Computed values

tetragonal Sr₂ZnGe₂OS₆ (#113) / PBEsol / bulk elastic modulus 49 GPa
rhombohedral NbPo₂H (#160) / rev-vdW-DF2 / bulk elastic modulus 42 GPa
monoclinic Sc₂CoSiGe (#12) / SevenNet-0 (machine-learned potential) / bulk elastic modulus 110 GPa
rhombohedral PtNi₆ (#148) / PET-OMat-S (machine-learned potential) / bulk elastic modulus 207 GPa
SrAs2Se4 (P1) / MACE-MPA-0 (machine-learned potential) / bulk elastic modulus 16 GPa
triclinic AsP₃ (#2) / vdW-DF2 / bulk elastic modulus 26 GPa
orthorhombic NbCo₅ (#65) / MACE-MPA-0 (machine-learned potential) / bulk elastic modulus 205 GPa
Mg3HfTiMnN6 (C2) / r²SCAN / bulk elastic modulus 209 GPa
monoclinic Y₄Ag₄Se₃STe₄ (#6) / MACE-MPA-0 (machine-learned potential) / bulk elastic modulus 51 GPa
tetragonal PdPt₃Au₂Zn₂ (#107) / PET-OMat-S (machine-learned potential) / bulk elastic modulus 169 GPa
tetragonal PtAl₄Ga (#123) / PBEsol / bulk elastic modulus 102 GPa
Nb6FeAs2 (P-62m) / PBEsol / bulk elastic modulus 205 GPa
monoclinic In₄AlAs₃Sb₂ (#8) / PET-MAD-S 1.6 (machine-learned potential) / bulk elastic modulus 52 GPa
orthorhombic SrHfO₃ (strontium hafnium oxide) (#63) / PBEsol / bulk elastic modulus 76 GPa
monoclinic Zr₂FePtSbAs (#9) / MACE-MPA-0 (machine-learned potential) / bulk elastic modulus 150 GPa
Ti2VPd8 (C2/m) / SevenNet-0 (machine-learned potential) (remark: doubtful: it relaxed to a cell whose proportions differ from the given one's by over 8%) / bulk elastic modulus 160 GPa